Relaxed structures from a DFT study of CH3CCHC adsorbed on Al-terminated Ni2Al3(10-11)

They can include metastable forms and reference structures, such as a clean host or a free molecule. Learned potentials proposed many of the starting structures, and made any amorphous part.

A slab (Al60C4H4Ni30), relaxed in rev-vdW-DF2 with the first 50 atoms held:
98
Lattice="11.7163 0 0 -5.5533 10.3166 0 0 0 25" pbc="T T F"
Al 5.361 1.13 6
Al 1.908 3.193 6
Al -1.546 5.256 6
Al 6.716 7.32 6
Al 3.262 9.383 6
Al 2.685 0.572 6.107
Al 8.154 1.882 6.054
Al -0.769 2.635 6.107
Al 4.7 3.946 6.054
Al 7.493 4.698 6.107
Al 1.246 6.009 6.054
Al 4.039 6.762 6.107
Al -2.208 8.072 6.054
Al 0.585 8.825 6.107
Al 6.055 10.136 6.054
Ni 9.837 0.777 7.418
Ni 6.383 2.841 7.418
Ni 2.929 4.904 7.418
Ni -0.524 6.967 7.418
Ni -3.978 9.031 7.418
Ni 7.162 0.221 7.528
Ni 3.708 2.284 7.528
Ni 0.254 4.348 7.528
Ni -3.2 6.411 7.528
Ni 5.063 8.474 7.528
Al 2.598 0.427 8.839
Al -0.856 2.49 8.839
Al 7.407 4.553 8.839
Al 3.953 6.617 8.839
Al 0.499 8.68 8.839
Al 5.391 1.179 8.892
Al 8.184 1.932 8.946
Al 1.937 3.243 8.892
Al 4.73 3.995 8.946
Al -1.517 5.306 8.892
Al 1.276 6.059 8.946
Al 6.746 7.369 8.892
Al -2.178 8.122 8.946
Al 3.292 9.433 8.892
Al 6.085 10.185 8.946
Ni 7.074 0.074 10.257
Ni 3.62 2.138 10.257
Ni 0.166 4.201 10.257
Ni -3.287 6.264 10.257
Ni 4.975 8.328 10.257
Ni 0.945 1.582 10.366
Ni 9.207 3.645 10.366
Ni 5.753 5.708 10.366
Ni 2.299 7.771 10.366
Ni -1.155 9.835 10.366
Al 8.1 1.795 11.639
Al 4.65 3.856 11.64
Al 1.191 5.935 11.646
Al 6.017 10.051 11.646
Al 2.603 0.449 11.703
Al -0.846 2.502 11.703
Al 3.958 6.631 11.703
Al -2.27 7.967 11.712
Al 0.516 8.695 11.703
Al 5.412 1.215 11.767
Al 1.958 3.284 11.772
Al 7.444 4.617 11.762
Al -1.472 5.346 11.757
Al 6.759 7.427 11.758
Al 3.319 9.47 11.772
Ni 0.814 1.42 13.206
Ni 9.082 3.457 13.165
Ni 5.647 5.509 13.165
Ni 2.22 7.579 13.206
Ni -1.25 9.675 13.17
Ni 9.923 0.838 13.277
Ni 6.419 2.9 13.28
Ni 2.943 5.008 13.277
Ni -0.49 7.093 13.254
Ni -3.883 9.12 13.255
Al 8.02 1.596 14.418
Al 4.513 3.692 14.419
Al -1.736 5.368 14.418
Al 0.996 5.75 14.418
Al 6.905 7.206 14.419
Al 5.946 9.793 14.418
Al 2.703 0.654 14.453
Al 5.344 1.101 14.476
Al -0.768 2.776 14.454
Al 1.865 3.199 14.475
Al 4.163 6.83 14.454
Al 0.65 8.88 14.452
Al 3.288 9.348 14.475
Al 7.434 4.598 14.598
Al -2.199 8.085 14.778
C 8.356 6.142 15.421
C -3.001 6.738 16.749
C -2.302 7.904 16.745
H -3.308 6.224 17.678
C -1.858 8.632 17.972
H -0.759 8.738 18.007
H -2.261 9.659 18.005
H -2.174 8.118 18.896

A slab (Al60C4H4Ni30), relaxed in rev-vdW-DF2 with the first 50 atoms held:
98
Lattice="11.7163 0 0 -5.5533 10.3166 0 0 0 25" pbc="T T F"
Al 5.361 1.13 6
Al 1.908 3.193 6
Al -1.546 5.256 6
Al 6.716 7.32 6
Al 3.262 9.383 6
Al 2.685 0.572 6.107
Al 8.154 1.882 6.054
Al -0.769 2.635 6.107
Al 4.7 3.946 6.054
Al 7.493 4.698 6.107
Al 1.246 6.009 6.054
Al 4.039 6.762 6.107
Al -2.208 8.072 6.054
Al 0.585 8.825 6.107
Al 6.055 10.136 6.054
Ni 9.837 0.777 7.418
Ni 6.383 2.841 7.418
Ni 2.929 4.904 7.418
Ni -0.524 6.967 7.418
Ni -3.978 9.031 7.418
Ni 7.162 0.221 7.528
Ni 3.708 2.284 7.528
Ni 0.254 4.348 7.528
Ni -3.2 6.411 7.528
Ni 5.063 8.474 7.528
Al 2.598 0.427 8.839
Al -0.856 2.49 8.839
Al 7.407 4.553 8.839
Al 3.953 6.617 8.839
Al 0.499 8.68 8.839
Al 5.391 1.179 8.892
Al 8.184 1.932 8.946
Al 1.937 3.243 8.892
Al 4.73 3.995 8.946
Al -1.517 5.306 8.892
Al 1.276 6.059 8.946
Al 6.746 7.369 8.892
Al -2.178 8.122 8.946
Al 3.292 9.433 8.892
Al 6.085 10.185 8.946
Ni 7.074 0.074 10.257
Ni 3.62 2.138 10.257
Ni 0.166 4.201 10.257
Ni -3.287 6.264 10.257
Ni 4.975 8.328 10.257
Ni 0.945 1.582 10.366
Ni 9.207 3.645 10.366
Ni 5.753 5.708 10.366
Ni 2.299 7.771 10.366
Ni -1.155 9.835 10.366
Al 8.09 1.801 11.639
Al 4.663 3.849 11.635
Al 1.197 5.912 11.631
Al 5.988 10.046 11.636
Al 2.602 0.438 11.694
Al -0.849 2.512 11.696
Al 7.419 4.569 11.719
Al 3.973 6.634 11.7
Al -2.265 7.986 11.651
Al 0.499 8.684 11.687
Al 1.965 3.274 11.769
Al -1.494 5.345 11.768
Al 6.766 7.409 11.758
Al 3.293 9.463 11.83
Al 5.396 1.201 11.861
Ni 0.84 1.4 13.14
Ni 2.192 7.569 13.142
Ni 9.907 0.869 13.217
Ni 9.104 3.452 13.225
Ni 2.986 4.977 13.23
Ni 5.639 5.546 13.178
Ni -1.275 9.66 13.2
Ni 6.427 2.926 13.273
Ni -0.471 7.039 13.289
Ni -3.955 9.104 13.26
Al 2.69 0.597 14.445
Al 7.998 1.579 14.39
Al 4.572 3.72 14.417
Al 1.105 5.707 14.409
Al -2.37 7.827 14.433
Al 0.652 8.895 14.38
Al 5.897 9.932 14.439
Al -0.697 2.682 14.456
Al 1.969 3.123 14.474
Al 7.5 4.742 14.481
Al -1.572 5.238 14.479
Al 4.03 6.796 14.475
Al 6.677 7.312 14.458
Al 3.294 9.342 14.603
Al 5.324 1.134 14.73
C 1.698 10.289 15.394
C 6.65 0.295 16.731
C 5.47 0.966 16.716
H 1.617 10.31 17.658
C 4.705 1.389 17.928
H 4.541 2.48 17.945
H 3.699 0.934 17.954
H 5.224 1.112 18.862
